First-principles data

hexagonal Ta2Nb2VN5 (space group P-6m2, hexagonal) | DFT (LDA) | electronic density of states near the Fermi level (within about 0.2 eV) 0.115 states/eV per atom
trigonal In4Ga2N3As3 (space group P3m1, trigonal) | DFT-PBEsol | E_f 0.05 eV per atom
cubic ordered Zr0.5Ti0.5Zn2 (space group F-43m, cubic), under biaxial strain of +1.5% in the (001) plane | DFT-PBEsol | net magnetization 0.33 μB/atom
hexagonal TiS (space group P6_3/mmc, hexagonal), under biaxial strain of -0.8% in the (10-10) plane | DFT (LDA) | average Fermi velocity 2.890 10⁵ m/s | energy relative to the unstrained structure 1.665 meV atom⁻¹ | direction-averaged in-plane stress σ_ip (positive for tension) -2.487 GPa
Sc6Lu2InS3 (space group C2/m) | DFT-HSE06 | E_f -1.07 eV per atom
SrScTe3 (space group C2/m) | DFT-r2SCAN | Hill-averaged shear modulus G_H 13.22 GPa | Hill Young's modulus E_H 34.39 GPa | ω_max(Γ) of the simulation cell 209.8 cm⁻¹ | Hill-averaged Poisson ratio 0.301 | longitudinal wave speed c_L in a polycrystal 3.173 km/s | shear sound speed (polycrystalline) 1.694 km/s
tetragonal ordered In0.5Al0.5Ge (space group P4/mmm, tetragonal) | PET-OMAD-S (machine-learned potential) (remark: doubtful: it relaxed to a cell whose proportions differ from the given one's by over 8%) | volume per atom 19.7 Å^3/atom
tetragonal MgGa2SnN4 (space group I-42m, tetragonal) | PET-OMAD-S (machine-learned potential) | bulk modulus 151 GPa
tetragonal Ag5Cu3 (space group P4/mmm, tetragonal) | EAM (force field) | volume per atom 15.1 Å^3/atom
monoclinic ZnWO4, ε_[010] = +2%, uniaxial | DFT-r2SCAN (remark: without LO-TO splitting) | highest phonon wavenumber at q = 0 (without LO–TO splitting) 898 cm⁻¹; vs experiment: unstrained ZnWO4 (wolframite, P2/c): highest zone-centre phonon 906.9 cm⁻¹ (highest Raman-active mode (Ag); infrared modes not listed, Raman spectroscopy)
trigonal ZrTi2Pt3Si3 (space group P3m1, trigonal), under biaxial strain of -2% in the (0001) plane | PBEsol0 | computed lowest direct bandgap 2.907 eV
Ca2Sn3Al (space group Cm), on the lattice of Ca2Ga3Al | DFT-HSE06 | electronic density of states near the Fermi level (within about 0.2 eV) 0.368 states/eV per atom
tetragonal ordered Hf0.5Ti0.5SiS4 (space group I-4m2, tetragonal) | DFT-PBEsol (remark: doubtful) | ε_s 18.6
Heusler MnCu2Sb | PBEsol+DMFT | largest long-lived d-shell local moment in the paramagnetic state 3.589 μB | maximum short-time (τ = 0) d-shell moment 3.687 μB
trigonal MgP2O6 (space group P-31m, trigonal) | EV93 | ε_∞ (isotropic average) 3.069 | n_∞ (orientational average) 1.752 | optical birefringence (extraordinary minus ordinary) -0.153; vs experiment: MgP2O6 (amorphous): refractive index 1.4974 (at 546.1 nm)
cubic CuGaGe (space group F-43m, cubic) | vdW-DF3-opt2 | lowest zone-center optical phonon frequency (negative if imaginary) 138.2 cm⁻¹